Computed values

| compound | symmetry | system | theory | remark | result |
|---|---|---|---|---|---|
| A15 Mo3Ge | Pm-3n | neutral C interstitial, 32-atom cell, Ge-rich | LDA | doubtful: it includes the strain energy of another functional's geometry | formation energy 3.87 eV |
| monoclinic intermetallic Ti4Mo | P21/m, no. 11 | (010) slab, 8.7 Å film | MACE-MPA-0 (machine-learned potential) | - | surface energy 1.66 J/m2 |
| monoclinic Pb4Mg3S3Se4 | Cm, no. 8 | arsenic substitutional on selenium (As_Se) (site 4 of 4), 1 in 12 | HSE06 | - | calculated widest gap near the Fermi level 0.500 eV; calculated gap between filled and empty levels 0.000 eV |
| monoclinic W3NbS3Se5 | Cm, no. 8 | neutral tungsten vacancy (V_W) (site 1 of 3), 24-atom cell, from the pure elements | optB88-vdW | doubtful: it includes the strain energy of another functional's geometry | formation energy 4.68 eV |
| Y3Pt2Ni | P21/m | (100) surface, 10.9 Å film | GGA-PBEsol | - | density of states within about 0.2 eV of the Fermi level 0.725 states/eV per atom |
| tetragonal YMn2Al2C (yttrium manganese aluminum carbide) | P4/mmm, no. 123 | neutral manganese vacancy (V_Mn), 24-atom cell | r²SCAN | - | density of states within about 0.4 eV of the Fermi level 0.472 states/eV per atom; spin polarisation near the Fermi level -13.34 %; net spin moment of the cell 10.53 μB; largest spin moment on one atom 2.209 μB |
| monoclinic CsZnAs (cesium zinc arsenide) | C2/m, no. 12 | silicon substitutional on arsenic (Si_As), 1 in 12 | HSE06 | - | calculated gap between filled and empty levels 0.000 eV |
| tetragonal intermetallic Ca4MgAg5 | P4/mmm, no. 123 | hafnium substitutional on calcium (Hf_Ca) (8-fold site), 1 in 16 | PET-OMat-S (machine-learned potential) | - | substitution energy 0.92 eV |
| Pd3Cu | P63/mmc | (0001) surface, 4.4 Å film | LDA | doubtful: it includes the strain energy of another functional's geometry | surface energy 1.82 J/m2 |
| monoclinic ordered Zr0.5Ti0.5Si0.5Ge0.5 | Pm, no. 6 | (010) slab, 9.2 Å film | PET-OMat-S (machine-learned potential) | - | surface energy 1.56 J/m2 |
| W7Mo | R-3m | neutral Mo-on-W antisite (site 1 of 3), 32-atom cell | r2SCAN+SOC | - | density of states within about 0.4 eV of the Fermi level 0.425 states/eV per atom |
| rhombohedral ordered Cs0.5RbKLi0.5Bi | R-3m, no. 166 | - | mBEEF | - | mean electron effective mass 0.14 m_e |
| monoclinic LaCO | C2/m, no. 12 | (010) slab, 7.9 Å film | r2SCAN+D4 | - | electron affinity 1.51 eV |
| Sc3BC3 | - | (110) film, about 12 Å thick (on the ordered crystal's own axes) | HSEsol+SOC | - | density of states within about 0.2 eV of the Fermi level 0.127 states/eV per atom |
| monoclinic In5AlAs6 (indium aluminum arsenide) | C2, no. 5 | neutral indium vacancy (V_In) (site 1 of 5), 36-atom cell | GGA-PBEsol | - | calculated gap between filled and empty levels 0.000 eV |
| tetragonal ScRuNiSi2 (scandium ruthenium nickel silicide) | I-4m2, no. 119 | - | HSE06 | - | density of states within about 0.4 eV of the Fermi level 0.310 states/eV per atom |
| rhombohedral NiGeO3 | R-3, no. 148 | (0001) slab, 18.2 Å film | r2SCAN+rVV10 | - | surface energy 1.25 J/m2 |
| orthorhombic Fe5NiB6 (iron nickel boride) | Amm2, no. 38 | neutral iron vacancy (V_Fe) (site 2 of 3), 36-atom cell | r²SCAN | - | density of states within about 0.4 eV of the Fermi level 0.538 states/eV per atom; spin polarisation near the Fermi level -36.53 %; net spin moment of the cell 21.09 μB; largest spin moment on one atom 1.868 μB |
| orthorhombic CsUHfTe5 (cesium uranium hafnium telluride) | Pmma, no. 51 | - | r²SCAN | - | net magnetic moment 0.25 μB/atom |
| monoclinic intermetallic PuPt5 | Cm, no. 8 | cobalt substitutional on platinum (Co_Pt) (site 3 of 3), 1 in 30 | GGA-PBEsol | - | substitution energy 0.34 eV |
| monoclinic Sc6GaN7 (scandium gallium nitride) | C2/m, no. 12 | sulfur substitutional on nitrogen (S_N) (site 4 of 4), 1 in 21 | rev-vdW-DF2 | doubtful: it includes the strain energy of another functional's geometry | substitution energy 1.12 eV |
| orthorhombic ordered Ga0.2Al0.8P0.8As0.2 | Imm2, no. 44 | - | PBEsol+D3(BJ) | - | calculated smallest direct gap 1.229 eV |
| orthorhombic CN | Pnnm, no. 58 | (010) slab, 10.6 Å film | HSEsol | - | calculated band gap 0.00 eV |
| cubic ordered Mg0.75Hg0.25Se | P-43m, no. 215 | - | GGA-PBEsol | - | hole mass (harmonic mean over directions) 0.351 m_e; shear modulus (Hill average) 14.67 GPa; Young's modulus (Hill average) 39.97 GPa; elastic constant C11 59.47 GPa; elastic constant C12 42.98 GPa; elastic constant C44 21.56 GPa |